First-principles data

| Formula | Symmetry | System | Functional | Remark | Result |
|---|---|---|---|---|---|
| rutile tin dioxide | - | defect pair of H in an interstitial position and the Sn vacancy, charge -3, C1 but nearly Cs symmetry, local vibrational mode: the highest of 3 found about its light atoms, mainly a stretch of O-H | HSE06 at r2SCAN's lattice | further local modes may be missing | harmonic vibrational frequency 3587 1/cm |
| the reaction HCN* → CN* + H* on Si-terminated tetragonal WSi2(112) | - | - | RPBE//rev-vdW-DF2 | - | E$_a$,app (from the gas-phase reactant) 0.28 eV |
| hydroxylated m-ZrO$_2$($\bar{1}$11) with 4.5 bridging OH/nm² | - | reaction MoCl5 → MoCl4* + Cl* at a full inhibitor layer of butylphosphonic acid (bound by BuPO3H2 + OH* → PC4H10O3* + H2O; 4.5 per nm²), less one molecule per cell,, supercell area 1.33 nm², p$_{gas}$ = 10 Pa | transition-state theory on r2SCAN+rVV10 | not checked against measurements; an unconfirmed saddle; the reference layer relaxed to a lower form; with estimated vibrations | log10(A / s⁻¹) for the reaction from the adsorbed state at 400 °C 12.4; log10 of the rate constant from the adsorbed state in s⁻¹ at 400 °C 0.8 |
| interstitial H in a stack of amorphous HfO2 and amorphous SiO2 between TiN(001) electrodes with 1.7 more O per nm² | - | 10.9 Å from the electrode's outer plane at interface 1 (with the amorphous HfO2) and 1.4 Å from the boundary between the oxides, in the amorphous HfO2, 8.6×10¹³ per cm² | HSE06 | one site in one model | electron transfer to the electrode from the defect (QTAIM/Bader), number of electrons -0.52; nearest-neighbor distance of the H atom, to Hf 1.99 Å; hydrogen Bader charge -0.55 e |
| C15 Al$_2$Ca | - | monocrystalline with (111) top facet, current flow along [10$\bar{1}$], zero surface specularity | r2SCAN + a Boltzmann size-effect model | not checked against measurements; its bulk resistivity comes from a calculation that missed its lab check | thin-film resistivity at 295 K and 5 nm thickness 16.7 micro-ohm cm; thin-film resistivity at 295 K and 10 nm thickness 13.7 micro-ohm cm; thin-film resistivity at 295 K and 20 nm thickness 11.9 micro-ohm cm |
| aqueous [Cr(C6H5N3)(OH)(H2O)4]²⁺ | - | octahedral, quartet, ligand bound by 1 ring N, protonated at ring N; ligand, in any protonation state: benzotriazole | ωB97M-V/SMD//B3LYP-D4 with 12 explicit outer waters | - | sum of IAO charges on the outer-shell water molecules 0.52 e |
| bare NiSi(010), in the setting Pnma, whose b is the shortest axis | - | O atom (bonded to O, and to Si of the surface; one of 2 alike) of intact adsorbed O3, coverage 0.89 per nm² | r2SCAN ΔSCF on r2SCAN+rVV10 geometries | not checked against measurements; the thin slab distorts; the surface is metastable, as it has a lower form; at best metastable, as a reacted form is lower | change in O 1s binding energy from that of O bonded to O in O$_3$ vapour, after adding the surface's pre-adsorption work function -5.68 eV; initial-state contribution to the O 1s core-level shift relative to O bonded to O in gas-phase O$_3$ (work function of the adsorbate-free surface added) -1.49 eV; ΔBE_final-state(O 1s) relative to O bonded to O in O$_3$(g) after adding Φ of the adsorbate-free surface -4.19 eV |
| H at an interstitial site in amorphous In-Ga oxide (In:Ga = 1:5 at. ratio) | - | mean of the values at the individual sites | HSE06 + transition-state theory with r2SCAN prefactors | a learned potential made the glass; not checked against measurements; in r2SCAN it would probably ionise first at some sites | common logarithm of the jump frequency in s⁻¹ for the lowest-barrier H migration step among metal cations, charge state -1, at 100 °C 2.4; common logarithm of the jump frequency in s⁻¹ for the lowest-barrier H migration step among metal cations, charge state -1, at 250 °C 5.5; common logarithm of the jump frequency in s⁻¹ for the lowest-barrier H migration step among metal cations, charge state -1, at 400 °C 7.2 |
| the reaction MoO2Br2(g) + 3 SiH4(g) → MoSi2(s) + SiBr2(g) + 4 H2(g) + 2 H2O(g) | - | - | optB88-vdW//rev-vdW-DF2 | this method missed its lab check, putting depositions too far uphill | electronic reaction energy ΔE$_r$ -0.67 eV; Gibbs free energy of reaction at 200 °C and 1 bar partial pressure of each gas -2.12 eV; Gibbs free energy of reaction at 300 °C and 1 bar partial pressure of each gas -2.45 eV; Gibbs free energy of reaction at 400 °C and 1 bar partial pressure of each gas -2.80 eV |
| MnP-type RhSi(011) slab in which one Rh atom 3.3 Å below the Si-terminated surface is replaced by Ti | - | lattice constants ordered b < a < c | RPBE on rescaled rev-vdW-DF2 geometries | the same calculation in rev-vdW-DF2 missed its lab check on pure metals | substitution energy of Ti for Rh relative to bulk Ti and bulk Rh 0.86 eV |
| wurtzite gallium nitride | - | O incorporated on the N sublattice, q = +1, without phonon-carrier scattering, orientational average | HSE06 (partly with r2SCAN force constants) + T-matrix and Boltzmann transport | the same calculation in r2SCAN missed its lab check on dopants that give free carriers; the defect's scattering is probably a little low | defect concentration for a 10% reduction in lattice thermal conductivity at 300 K 4.3e+19 cm^-3; defect concentration for a 50% reduction in lattice thermal conductivity at 300 K 9.4e+20 cm^-3 |
| silicon-I | - | Pt on a lattice site, spin magnetic moments of 0 and 1 μB in charge states 0 and -1, respectively | HISS | the spin is unsure; the carrier changes its orbital on the way; from an extrapolated curve; such barriers missed their lab check, and real ones can be far lower | classical barrier for electron capture at charge state 0 (configuration-coordinate diagram) 0.10 eV |
| dangling bond of N3≡Ga• type near the Si$_3$N$_4$ interface with both polar faces of GaN | - | 0.6 Å into the GaN from interface 1, the Ga face, (0001), of GaN against Si3N4, total charge 0, reaction: among the atoms of Ga-H + HF, a step that breaks Ga-H, Ga-F, Si-F and N-H and forms Ga-F and H-H | HISS | one path at one site in one model; not checked against measurements | E$_{FS}$ − E$_{IS}$ 0.59 eV |
| tBuCOOH adsorbed on TiN(111), with a full layer of O in the places of the next N | - | adsorbed as the whole molecule, 1.08 per square nanometre | r2SCAN+rVV10 | an idealized termination; at best metastable, as a reacted form is lower in r2SCAN+rVV10; a bond of the surface opens | d$_{min}$(O_ads-Ti_surf) 1.98 Å; H-bond distance (shortest), adsorbate O-H donor, H···O acceptor 1.69 Å; largest C-O bond length change, adsorbed minus free molecule -0.066 Å; largest O-H bond length change, adsorbed minus free molecule 0.037 Å; largest change in C-C bond length on adsorption -0.020 Å |
| BaTiO$_3$(001) thin-film capacitor (polar tetragonal P4mm phase) with Ni-terminated NiAl(001) electrodes at zero bias (short circuit) | - | 17 cation planes thick, ending in BaO, CsCl-type NiAl strained to fit the film, abrupt single-domain model, at the interface that the polarization points toward | r2SCAN+rVV10 | not checked against measurements | number of contacts per unit area between film Ba and electrode Ni atoms 31.8 per nm²; min. contact length (film Ba to electrode Ni) 2.94 Å; average Ba(film)–Ni(electrode) bond length 3.76 Å |
| wurtzite zinc oxide | P6$_3$mc | Mn incorporated on the Zn sublattice | r²SCAN | - | Bader charge of the Mn atom in charge state +3 1.97 e; Bader charge of the Mn atom in charge state +2 1.87 e; Bader charge of the Mn atom in charge state +1 1.71 e; Bader charge of the Mn atom in charge state 0 1.43 e |